Simulation summary

r²SCAN predicts that the (21-33) TB in hcp-Ru has a minimum Ru-Ru distance of 2.44 angstrom.